{"compound": "rhombohedral rubidium manganese mercury chloride Rb2MnHgCl6", "space_group": "R-3, no. 148", "system": "neutral Cl monovacancy (VCl), relative to the pure elements, supercell of 30 atoms", "method": "hybrid DFT (HSE06)", "remark": "not the ground state; doubtful: it includes the strain energy of another functional's geometry", "formation enthalpy [eV]": 2.2}
{"compound": "monoclinic AsRuSe", "space_group": "P2_1/c, no. 14", "system": "(100) surface plane, 11.2 Å slab", "method": "DFT-PBEsol", "electron affinity [eV]": 4.8}